Formula, Symmetry, System, Functional, Remark, Result
LaNbO, P-1, -, r²SCAN, -, volume 17.6 Å³/atom
Y2C3Sb, C2/m, no spin, r2SCAN+rVV10, -, density 4.85 g/cm³; cohesive energy 6.21 eV/atom; states at Fermi level 0.21 per eV per atom
Ru2VO6, P21/c, -, r2SCAN+U, the magnetic order is undecided, net magnetic moment 0.11 μB/atom
Ag1 Ba1 Te2, C2/c, -, r²SCAN, -, net magnetic moment 0.00 μB/atom
N5 Ru1 Sr2 Ti2, Immm, -, r²SCAN, -, shear modulus 74 GPa; Young's modulus 192 GPa
Pb2 Ra5 Te4, R3̄m, -, HSE06 with spin-orbit coupling, -, excess of the least direct gap over the band gap by HSE06 with spin-orbit coupling 0.11 eV; narrowing of HSE06's band gap by spin-orbit coupling -0.48 eV; band gap by HSE06 without spin-orbit coupling 0.00 eV
N1 Nb4 P3, P6₃/mmc, without spin polarization, r2SCAN+rVV10, -, formation energy -1.11 eV/atom
MnP-type FeP, Pnma, "double counting: fixed, bands: pbesol, kelvin: 600", "PBEsol+DMFT at 600 K with a fixed double counting, paramagnetic", -, "paramagnet's gap by DMFT 0.0 eV; mass enhancement by DMFT 1.70; electronic heat capacity coefficient γ by DMFT, per formula unit 10.0 mJ/(mol K²); paramagnet's largest lasting local moment along one axis by DMFT 0.40 μB; largest instantaneous local moment along one axis by DMFT 1.68 μB"